DFT results

| Crystal | Space group | Theory | Crystallographic density D<sub>x</sub> [g/cm^3] | Signed distance to the hull of all other phases (positive above) [meV atom⁻¹] | Cohesive energy (E<sub>coh</sub>) [eV/atom] |
|---|---|---|---|---|---|
| YRb<sub>5</sub>O<sub>4</sub> | No. 59 | r²SCAN | 3.84 | 9 | 3.73 |
| Ba3Zn3(TeO6)(PO4)2 | P321 | r2SCAN+rVV10 | 5.22 | 4 | 5.14 |